First-principles data

Compound  Space group  Case  Theory  Electron affinity [eV]
Hg2ZnSe3  P3m1  (11-20) surface, 6.3 Å film  PBEsol+D3(BJ)  4.43
MgAg2GeS4  I-4  (100) surface, 8.5 Å film  PBEsol  4.75